crystal	symmetry	system	functional	remark	result
sulvanite-type Cu3VTe4	P-43m	holes	HSE06 + spin-orbit coupling	-	Seebeck coefficient at 300 K and a carrier concentration of 1e+18 cm⁻³ 447 μV/K; Seebeck coefficient at 300 K and a carrier concentration of 1e+19 cm⁻³ 254 μV/K; Seebeck coefficient at 300 K and a carrier concentration of 1e+20 cm⁻³ 101 μV/K; Seebeck coefficient at 300 K and a carrier concentration of 1e+21 cm⁻³ 37 μV/K
Al₂BiAs	I4̄2d	mobile holes (h⁺)	HSE06 + spin-orbit coupling	-	Seebeck coefficient at 300 K and a carrier concentration of 1e+18 cm⁻³ 403 μV/K; Seebeck coefficient at 300 K and a carrier concentration of 1e+19 cm⁻³ 228 μV/K; Seebeck coefficient at 300 K and a carrier concentration of 1e+20 cm⁻³ 102 μV/K; Seebeck coefficient at 300 K and a carrier concentration of 1e+21 cm⁻³ 32 μV/K
Ag2HgSnSe3S	Cm	electrons	HSE06 + spin-orbit coupling	-	Seebeck coefficient at 300 K and a carrier concentration of 1e+18 cm⁻³ -195 μV/K; Seebeck coefficient at 300 K and a carrier concentration of 1e+19 cm⁻³ -64 μV/K
Zr2Al4C5	R-3m	electrons	r²SCAN + spin-orbit coupling	The undoped crystal's own electrons and holes change the coefficient by 10 μV/K or more up to 10²¹ per cm³ at 300 K, up to 10²¹ at 600 K and up to 10²¹ at 900 K, and the second set's often at heavier doping and lower temperature too. Those values hang on the overlap, and on giving electrons and holes the same relaxation time. r2SCAN can close a real gap. HSE06 gives these bands no gap	Seebeck coefficient at 300 K and a carrier concentration of 1e+18 cm⁻³ -3 μV/K; Seebeck coefficient at 300 K and a carrier concentration of 1e+19 cm⁻³ -3 μV/K; Seebeck coefficient at 300 K and a carrier concentration of 1e+20 cm⁻³ -3 μV/K; Seebeck coefficient at 300 K and a carrier concentration of 1e+21 cm⁻³ -4 μV/K